* chloranil (C6Cl4O2), biaxially strained by +1.5% in the (001) plane: HSE06+D3 (remark: doubtful) harmonic average of the effective mass of holes over crystal directions 2.672 m₀